First-principles data

(110)-oriented tetragonal Y3ScAl4 surface in #123, 12.4 Å thick
functional: r²SCAN
surface energy: 1.2 J/m2

(100)-oriented monoclinic Fe3Pt4Ni2 surface in #12, 11.8 Å thick
functional: PBEsol
surface energy: 2.4 J/m2